Computed values

dissociation of adsorbed BH3 into adsorbed BH2 and H on B-precovered Ir(211) (3.7 B atoms per nm²), slab cell with a surface area of 1.09 nm² by rev-vdW-DF2 (remark: this method missed its lab check on clean surfaces' barriers; no saddle was found on the path; the top lies below the separated reactants or products) -> top of the proposed energy profile, with the gas-phase reactant as the zero of energy -2.92 eV